Computed values

Q: What does r2SCAN meta-GGA give for trigonal Fe₂Mn₃Se₆ in No. 157?
A: The formation energy per atom is -0.63 eV per atom.

Task: estimate the r2SCAN meta-GGA result for LuCo2Si2 in I4/mmm.
Answer: formation energy per atom -0.75 eV per atom

Task: estimate the r2SCAN meta-GGA result for NaGe2 in I41/amd.
Answer: formation energy per atom 0.02 eV per atom

Q: What does r²SCAN+U give for rhombohedral NiSiF₆ (nickel(II) hexafluorosilicate) in No. 148?
A: The formation energy per atom is -3.01 eV per atom.

Q: What does r2SCAN meta-GGA give for cubic ordered Mg₀.₅Zn₀.₅Ag in No. 225?
A: The formation energy per atom is -0.13 eV per atom.

Q: What does r2SCAN meta-GGA give for trigonal TcOsBiO₆ in No. 149?
A: The formation energy per atom is -1.34 eV per atom.

Task: estimate the r2SCAN meta-GGA result for Co2(AsO4)F in I41/amd.
Answer: formation energy per atom -1.49 eV per atom

Task: estimate the r2SCAN meta-GGA result for tetragonal Be₂Au₂CuIr in No. 123.
Answer: formation energy per atom -0.31 eV per atom

Q: What does r2SCAN meta-GGA give for CuMnO3 in Im-3?
A: The formation energy per atom is -1.41 eV per atom.

Task: estimate the DFT (PBE) result for tetragonal Al₂Ba in No. 129.
Answer: formation energy per atom -0.26 eV per atom

Task: estimate the HSEsol result for orthorhombic CsPbBr₃ (caesium lead bromide) in No. 63.
Answer: formation energy per atom -1.38 eV per atom

Task: estimate the DFT (PBE) result for tetragonal thallium indium selenide.
Answer: formation energy per atom -0.53 eV per atom